Calculated properties

At the harmonic transition-state theory on optB88-vdW//rev-vdW-DF2 level, splitting of chemisorbed Mo(CH2CHCH2) into a molybdenum adatom and adsorbed CH2CHCH2 on Mo(110) (remark: the same calculation in rev-vdW-DF2 missed its lab check on barriers) shows a lg(k_fwd/s⁻¹) at 200 °C of 7.0, a lg(k_fwd/s⁻¹) at 300 °C of 8.0, a lg(k_fwd/s⁻¹) at 400 °C of 8.6 and a log10(k_rev/s⁻¹) at 300 °C, per site at unit coverages of 6.6.
According to harmonic transition-state theory on r2SCAN+rVV10//rev-vdW-DF2, the surface reaction H2O_ads → OH_ads + H_ads on Ru(0001) with 11.8 × 10¹⁴ cm⁻² of preadsorbed O (surface cell area 1.02 nm²) (remark: the same calculation in rev-vdW-DF2 missed its lab check on clean surfaces' barriers; the layer rearranges into a higher form than its reference, and a lower one may exist) has a lg(k_fwd/s⁻¹) at 200 °C of 2.0, a lg(k_fwd/s⁻¹) at 300 °C of 3.9 and a lg(k_fwd/s⁻¹) at 400 °C of 5.3.